{"formula": "ZrW3O8", "sg": "P1", "xc": "vdW-DF-cx", "remark": "doubtful: it includes the strain energy of another functional's geometry", "E_mix (ref. ZrO2 and WO2, both P21/c) [meV/atom]": 68.69}